DFT results

[r²SCAN+rVV10] monoclinic HfO₂(001) after amination, bearing bridging NH₂ at 3.8 nm⁻² and bridging OH at 3.8 nm⁻², band of the twist of NH2 bonded to two Hf (one mode per cell) at the reacting site after the step N-H* + MoO2Cl2 → N-MoO2Cl* + HCl, simulation cell of 1.1 nm² (remark: not checked against measurements; the product may have lower forms): surface-normal component of the infrared intensity per cell = 0.4 km/mol
[r²SCAN+rVV10] Si(100)-(2×1), with one H on each dimer atom, band of the bend of SiH bonded to three Si (2 modes per cell) at the reacting site before the step Si-H* + SiMe3(NMe2) → Si-SiMe3* + HNMe2, 1.2 nm² cell (remark: not checked against measurements): surface-normal component of the infrared intensity per cell = 0.2 km/mol
[rev-vdW-DF2] α-cristobalite SiO2(101) with 4.9 single silanols per nm², band of the rock of CH3 bonded to Si (mixed with the antisymmetric Si-C stretch of CH3 bonded to Si; the 3rd highest in wavenumber of 3 such; 2 modes per cell) at the reacting site before the step O-SiMe3* + Sn(NMe2)4 → O-Sn(NMe2)3* + SiMe3(NMe2) (earlier: SiMe3(NMe2) binds at O-H and loses NMe2 as HNMe2), 1.6 nm² cell (remark: not checked against measurements): surface-normal component of the infrared intensity per cell = 0.6 km/mol
[PBEsol] hydroxylated α-Al₂O₃(0001) surface with 15.3 bridging OH groups per nm², band of the antisymmetric C-H stretch of CH3 bonded to Si (the lower in wavenumber of 2 such; 2 modes per cell) at the reacting site after the step O-H* + O-SiMe2(NMe2)* → (O)2SiMe2* + HNMe2 (earlier: SiMe2(NMe2)2 binds at O-H and loses NMe2 as HNMe2), simulation cell of 1.4 nm² (remark: not checked against measurements; the product may have lower forms): surface-normal component of the infrared intensity per cell = 7.0 km/mol
[rev-vdW-DF2] bare Ir(111), band of the umbrella of CH3 bonded to N (mixed with the antisymmetric deformation of CH3 bonded to N; 7 modes per cell) at the reacting site after the step Ti(NMe2)4 → Ti(NMe2)3* + NMe2*, 1.0 nm² cell (remark: not checked against measurements; the product may have lower forms): surface-normal component of the infrared intensity per cell = 1.7 km/mol
[PBEsol] H-saturated Si₀.₅Ge₀.₅(100)-(2×1) with one H per dimerized surface atom, band of the umbrella of CH3 bonded to N (3 modes per cell) at the reacting site after the step Si-H* + Hf(NEtMe)4 → Si-Hf(NEtMe)3* + HNEtMe, simulation cell of 1.2 nm² (remark: not checked against measurements; one random arrangement of the alloy; the product may have lower forms): surface-normal component of the infrared intensity per cell = 3.6 km/mol
[PBEsol] (0001)-oriented β-Si₃N₄ with 6.0 NH₂ and 6.0 NH surface species per nm², band of the wag of NH2 bonded to two Si (one mode per cell) at the reacting site before the step N-MoF5* + N2H4 → N-MoF4(NHNH2)* + HF (earlier: MoF6 binds at N-H and loses F as HF; one surface proton had also moved), simulation cell of 1.5 nm² (remark: not checked against measurements): surface-normal component of the infrared intensity per cell = 12 km/mol
[r²SCAN+rVV10] pristine Cu(100), band of the umbrella of CH3 bonded to Si (3 modes per cell) at the reacting site after the step SiMe3(NMe2) → SiMe3* + NMe2*, simulation cell of 1.0 nm² (remark: not checked against measurements; the product may have lower forms): surface-normal component of the infrared intensity per cell = 1.5 km/mol
[r²SCAN+rVV10] bare Ru(0001), band of the antisymmetric deformation of CH3 bonded to N (mixed with the umbrella of CH3 bonded to N; the higher in wavenumber of 2 such; 15 modes per cell) at the reacting site after the step Ti(NMe2)4 → Ti(NMe2)3* + NMe2*, 1.0 nm² cell (remark: not checked against measurements; the product may have lower forms): surface-normal component of the infrared intensity per cell = 11 km/mol
[PBEsol] a-InGaZnO₄ terminated by OH at an areal density of 6.9 nm⁻², band of the symmetric Si-Cl stretch of Cl bonded to Si (the 2nd highest in wavenumber of 3 such; one mode per cell) at the reacting site before the step O-Si(SiCl3)Cl2* + H2O → O-Si(SiCl3)Cl(OH)* + HCl (earlier: Si2Cl6 binds at O-H and loses Cl as HCl; SiCl3 = trichlorosilyl), simulation cell of 1.2 nm² (remark: not checked against measurements; one small patch, and a learned potential made the glass): surface-normal component of the infrared intensity per cell = 17 km/mol
[r²SCAN+rVV10] Mo(110), with half a layer of O in threefold hollows (2×1), band of the rock of CH3 bonded to Si (mixed with the antisymmetric Si-C stretch of CH3 bonded to Si; the 3rd highest in wavenumber of 3 such; 3 modes per cell) at the reacting site after the step SiMe3(NMe2) → SiMe3* + NMe2*, 1.1 nm² cell (remark: not checked against measurements; the product may have lower forms): surface-normal component of the infrared intensity per cell = 0.0 km/mol
[HSE06-D3(BJ)] uncovered MgO(100), band of the antisymmetric C-H stretch of CH3 bonded to Si (4 modes per cell) at the reacting site after the step SiMe3(NMe2) → SiMe3* + NMe2*, simulation cell of 1.4 nm² (remark: not checked against measurements; the product may have lower forms): surface-normal component of the infrared intensity per cell = 2.6 km/mol
[PBEsol] hydroxylated (1̄11)-oriented monoclinic ZrO₂ surface with 4.5 × 10¹⁴ bridging OH/cm², band of the Hf-O stretch of O bonded to Hf and three Zr (mixed with the Zr-O stretch of O bonded to Hf and three Zr; Zr-O stretch of O bonded to Hf and Zr; one mode per cell) at the reacting site before the step O-HfCl3* + H2O → O-HfCl2(OH)* + HCl (earlier: HfCl4 binds at O-H and loses Cl as HCl), simulation cell of 1.3 nm² (remark: not checked against measurements; less sure, as it couples to atoms that were held): surface-normal component of the infrared intensity per cell = 50 km/mol
[rev-vdW-DF2] zinc-blende ZnS(110), with one H2S for each top Zn, a third of them split into SH and H, band of the Si-S stretch of SH bonded to Si and Zn (one mode per cell) at the reacting site after the step S-H* + SiMe3(NMe2) → S-SiMe3* + HNMe2, 1.2 nm² cell (remark: not checked against measurements; the product may have lower forms): surface-normal component of the infrared intensity per cell = 14 km/mol
[PBEsol] pristine Rh(111), band of the in-plane vibration of H bonded to three Rh (the lower in wavenumber of 2 such; one mode per cell) at the reacting site before the step OMe* + H* → MeOH (earlier: MeOH dissociates at a bond to H), simulation cell of 1.0 nm² (remark: not checked against measurements): surface-normal component of the infrared intensity per cell = 0.1 km/mol